At the DFT-PBEsol level, NbSiAs (P4/nmm) (cell parameters taken from NbSiSb) shows a density of states within about 0.2 eV of the Fermi level of 0.262 states/eV per atom.

At the DFT-HSE06 level, Y2Co3Al (R-3m) shows a volume of 16 Å³ per atom.

According to DFT (LDA), Pt$_{2}$AuCu (P4mm) has a density of states within about 0.2 eV of the Fermi level of 0.865 states/eV per atom and a mean Fermi velocity of 4.104 10⁵ m/s.

According to HSE03+SOC, Cs$_{2}$KRbSe$_{2}$ (P$\bar{4}$m2) (cell parameters taken from Cs$_{2}$KRbTe$_{2}$) has a calculated smallest direct gap of 2.009 eV.

At the evGW@r2SCAN level, Cs$_{2}$MgH$_{4}$ (I4/mmm) shows a calculated smallest direct gap of 6.140 eV.

According to DFT-r2SCAN, Pt$_{6}$AuAs (Fm$\bar{3}$m) has an energy of formation of 0.0 eV per atom.

According to rVV10+SOC, MgThN$_{2}$ (Pmmn) has a volume of 16 Å³ per atom.

According to MACE-MPA-0+D3(BJ) (machine-learned potential), triclinic AgAlSnTeS3 (#1) has a transverse speed of sound in a polycrystal of 1.663 km/s and an elastic Debye temperature of 188.7 K.

At the WC level, Ag$_{2}$CdGeS$_{2}$Se$_{2}$ (Fmm2) (remark: without LO-TO splitting) shows a top optical phonon of 343 cm⁻¹.

According to DFT-r2SCAN, SnPbGe4S2Te4 (Cm) has a hole mass (harmonic mean over directions) of 0.244 m_e, a shear modulus (Hill average) of 20.29 GPa, a Young's modulus (Hill average) of 50.07 GPa, a highest zone-centre vibration of the computed cell of 219.4 cm⁻¹, an energy of mixing from SnGe2STe2 and PbGe2STe2 in the P3m1 structure of -2.238 meV/atom and a Poisson's ratio (Hill average) of 0.234.

According to MACE-MPA-0 (machine-learned potential), WRu$_{4}$Al$_{3}$ (I4/mmm) has a bulk modulus of 266 GPa.

According to DFT-PBEsol, Na2CdSnCl6 (R3) has a lowest optical phonon at the zone centre (negative if imaginary) of 65.60 cm⁻¹.